Calculated properties

Crystal; Space group; System; Method; Remark; Ionization potential [eV]; experiment
wurtzite cadmium selenide(10-10) surface; -; 11.2 Å slab; PBE+D3(BJ); -; 5.73; CdSe (wurtzite, P63mc): ionisation energy = 6.62 eV (photothreshold)
orthorhombic Mg2CdZn2Te5(010) surface; No. 44; 6.7 Å slab; r²SCAN; -; 5.62; -
orthorhombic InGaAlSb3(100) surface; No. 44; 11.1 Å slab; HSE06; -; 4.93; -
trigonal Zn3SeTe2(11-20) surface; No. 156; 6.4 Å slab; r²SCAN; -; 5.62; -
monoclinic In3Ga2AlP6(100) surface; No. 5; 18.0 Å slab; r²SCAN; -; 5.56; -
alpha-quartz SiO2; P3221; (0001) surface, 12.7 Å film; r²SCAN; -; 8.71; SiO2 (amorphous): ionisation energy = 9.4 eV
tetragonal HfO2 (hafnium oxide); No. 137; (100) slab, 14.2 Å slab; GGA-PBEsol; -; 5.72; -
rhombohedral In2TeSe; No. 160; atomically thin sheet, number of layers: 3; PBE+D3(BJ); doubtful; 4.83; -
trigonal MgZnSe2(11-20) surface; No. 156; 8.2 Å slab; PBE0@PBE; -; 7.11; -
Ge6Si; C2/m; (001) surface, 9.2 Å film, hydrogen-capped; LDA; -; 4.19; -
tetragonal GeO (germanium monoxide); No. 129; atomically thin sheet, 1L nanosheet; HSE06@PBE; -; 6.35; -
trigonal Ga3AlAs4(11-20) surface; No. 156; 10.0 Å slab; GGA-PBEsol; -; 5.21; -
Mg2Pb (magnesium plumbide); -; slab model of the (110) surface, thickness ≈ 10 Å, Sn substituted for the outermost Pb; GGA-PBE; -; 3.60; -
3C-SiC; F-43m; (110) surface, 9.2 Å film, hydrogen-capped; PBE+D3(BJ); -; 5.11; -
orthorhombic Ga2AlPAs2(010) surface; No. 44; 6.0 Å slab; GGA-PBEsol; -; 5.23; -
cubic diamond (carbon); -; (110) slab, 6.3 Å film with H-terminated surfaces; GGA-PBEsol; -; 3.30; -
CuAlTe2; I-42d; (110) surface, 4.2 Å film; PBE+D4; -; 5.44; -
NaBiS2; R-3m; (11-20) surface, 8.0 Å film; GGA-PBEsol; -; 4.77; -
monoclinic Sn3SSe5; No. 8; atomically thin sheet, 1L nanosheet; PBEsol+D3; doubtful; 5.88; -
rhombohedral Zn2SSe(11-20) surface; No. 160; 3.9 Å slab; HSE06@PBE; -; 6.69; -
monoclinic Hf2TiS6; No. 12; atomically thin sheet, number of layers: 2; LDA; -; 6.35; -
orthorhombic SnSiO4(010) surface; No. 18; 9.8 Å slab; PBE0@PBE; -; 8.81; -
ZnSnSb2 (zinc tin antimonide); -; slab model of the (110) surface, thickness ≈ 9 Å, As substituted for the outermost Sb; r²SCAN; -; 4.93; -
chalcopyrite silver gallium sulfide(110) surface; No. 122; 4.0 Å slab; HSE06@PBE; -; 7.10; -